Simulation summary

a mean-field microkinetic model on rev-vdW-DF2 (worse than guessing on published processes) predicts that thermal ALD of Ru on Ru(0001) from Ru(CO)5, then O3 (doses: 10 Pa for 2 s then 100 Pa for 10 s, with 5 s purges) (remark: this model missed its lab check; the model has no sink for the precursor's carbon, so any that stays limits growth; unlimited, CVD-like growth from an endless supply of gas) has a net Ru growth per cycle (100 °C) of 5.3 atoms/nm².

a mean-field microkinetic model on optB88-vdW//rev-vdW-DF2 (worse than guessing on published processes) predicts that thermal ALD of RuSi on Ru/Si-terminated CsCl-type RuSi(110) from Ru(dmbd)(CO)3, then SiH3N(CH3)2 (doses: 10 Pa for 2 s then 100 Pa for 10 s, with 5 s purges, dmbd: 2,3-dimethylbutadiene) (remark: this model missed its lab check; growth from the precursor alone may be false; the model has no sink for the precursor's carbon, so any that stays limits growth; no growth of RuSi, with solid C favoured; that may be false, as this functional puts deposition too far uphill) has a net Ru growth per cycle (400 °C) of 0.00 atoms/nm² and a net Si growth per cycle (400 °C) of 0.00 atoms/nm².